{"formula": "wurtzite GaN", "sg": "P63mc", "case": "Ca on Ga's site next to Li on Ga's site, charge -2, spin 1/2, about Cs symmetry, nucleus: N with 3 Ga at 1.88 to 1.89 Å and 1 Li at 2.00 Å, 3.11 Å from the atom with the most spin, mean of 2 alike", "xc": "HSE06", "¹⁴N Fermi contact hyperfine constant [MHz]": 2.44, "¹⁴N anisotropic hyperfine constant b (A∥ = a + 2b) [MHz]": 1.17, "quadrupolar coupling constant CQ for nitrogen-14 [MHz]": -2.15, "asymmetry parameter η": 0.08, "N↑ − N↓ in the atom's Voronoi cell [electrons]": 0.019, "s-orbital spin population in the atom's PAW sphere [electrons]": 0.001}
{"formula": "hexagonal boron nitride", "case": "(O_N–Si_B) defect complex, at the measured lattice, charge +1, spin 1/2, about Cs symmetry, nucleus: N with 3 B at 1.45 to 1.46 Å, 2.91 Å from the atom with the most spin", "xc": "PBEsol on HSE06 geometries", "¹⁴N Fermi contact hyperfine constant [MHz]": 15.3, "¹⁴N anisotropic hyperfine constant b (A∥ = a + 2b) [MHz]": 4.91, "quadrupolar coupling constant CQ for nitrogen-14 [MHz]": 0.37, "N↑ − N↓ in the atom's Voronoi cell [electrons]": 0.102}
{"formula": "aluminium nitride", "case": "(Ga_Al–Li_Al) defect complex, charge 0, spin 1, about Cs symmetry, nucleus: N with 2 Al at 1.89 Å, 1 Ga at 1.93 Å and 1 Li at 2.27 Å, 3.46 Å from the atom with the most spin", "xc": "r2SCAN on HSE06 geometries", "remark": "in a test radical the isotropic part was over 25% off the all-electron value", "¹⁴N Fermi contact hyperfine constant [MHz]": 20.7, "¹⁴N anisotropic hyperfine constant b (A∥ = a + 2b) [MHz]": 15.7}